Calculated properties

GaCu₈Ge₂ (space group #71)
functional: HSE
DOS near EF (about ±0.4 eV): 0.222 states/eV per atom

Pt₃PdSi₄ (space group #6)
functional: rMS-RPBEl
DOS near EF (about ±0.4 eV): 0.251 states/eV per atom

YBa₅C₆ (space group #12)
functional: v2-sregTM
DOS near EF (about ±0.4 eV): 1.167 states/eV per atom

WNb₂Si₃C₆ (space group #156), uniaxial strain ∥ [1-100]: +2%
functional: DFT-LDA
DOS near EF (about ±0.4 eV): 0.286 states/eV per atom

FeBa₂O₅ (space group #107), uud spin arrangement
functional: r²SCAN
remark: doubtful: the cells may be in different spin or electronic states, so their differences needn't come from the stated change
DOS near EF (about ±0.4 eV): 0.503 states/eV per atom
near-EF spin polarization: 16.64 %
maximum local spin moment: 2.139 μ_B
ΔE vs. the FM-start solution: -0.022 meV per Fe atom

AlNi₂Pt₃ (space group #65)
functional: vdW-DF-cx
DOS near EF (about ±0.4 eV): 1.150 states/eV per atom
near-EF spin polarization: -26.84 %
maximum local spin moment: 0.547 μ_B

Fe₂Ba₂AgN₃ (space group #9)
functional: DFT-LDA
DOS near EF (about ±0.4 eV): 0.437 states/eV per atom
maximum local spin moment: 2.381 μ_B

C₄N₅S₃ (space group #2)
functional: optB88-vdW
DOS near EF (about ±0.4 eV): 0.186 states/eV per atom

MoW₂ZrSe₃S₅ (space group #6)
functional: r²SCAN+D3(BJ)
DOS near EF (about ±0.4 eV): 0.251 states/eV per atom

HgCdSe₂ (space group #123)
functional: r²SCAN
DOS near EF (about ±0.4 eV): 0.267 states/eV per atom

Ru3CuPtNi7 (space group Pmmm), on the lattice of Fe3CuPtNi7
functional: AM05
DOS near EF (about ±0.4 eV): 1.600 states/eV per atom

r-Al₂Ti, P = 10 GPa
functional: LAK
DOS near EF (about ±0.4 eV): 0.367 states/eV per atom

Sc3Te4 (space group I-43d)
functional: GGA-PBEsol
DOS near EF (about ±0.4 eV): 0.837 states/eV per atom

Sc₃GeN₂ (space group #194)
functional: AM05
DOS near EF (about ±0.4 eV): 0.207 states/eV per atom

Pb₅Si₈C (space group #160), at the lattice parameters of Sn₅Si₈C
functional: r²SCAN+rVV10
DOS near EF (about ±0.4 eV): 0.265 states/eV per atom

PtNi₃Ca₈ (space group #6)
functional: GGA-PBEsol
DOS near EF (about ±0.4 eV): 0.731 states/eV per atom